Simulation summary

According to vdW-DF-cx, tetragonal BiMoSb (I4/mmm) (external pressure of 1 GPa) has a D(E) averaged from about 0.2 eV below to about 0.2 eV above EF of 0.581 states/eV per atom.
According to DFT-PBEsol, monoclinic AsBr3Mg3 (Pm) has a polycrystalline shear wave velocity of 1.491 km/s and a ΘD (elastic) of 158.2 K.
According to DFT-r2SCAN, TiCoSi (P-62m) (+1.2% uniaxial strain along [11-20]) has a cell volume per atom of 12.8 Å³ per atom.
At the PBEsol+D3(BJ) level, tetragonal BaSr3Zn2 (P4mm) shows a cell volume per atom of 34.1 Å³ per atom.
According to PET-OMat-S (machine-learned potential), trigonal Ni2Pt7 (P-31m) (external pressure of 7.5 GPa) has a softest optical mode frequency at q = 0 (negative if unstable) of 64.61 cm⁻¹.
According to DFT-PBEsol, ZnSnP2 (P-4m2) (+2% biaxial strain in the (001) plane, other dimensions held) has a calculated electronic band gap of 0.37 eV. Experimentally, unstrained ZnSnP2 (chalcopyrite, I-42d) has a band gap of 1.45 eV.
At the mBEEF level, Cs2Sn2Cl5I (Amm2) (-1% biaxial strain in the (001) plane) shows an E_strain of 1.556 meV atom⁻¹ and an average in-plane normal stress (+ tensile, − compressive) of -0.558 GPa.
At the r²SCAN+rVV10 level, ZrPd5As (P4/mmm) shows a cell volume per atom of 16.2 Å³ per atom.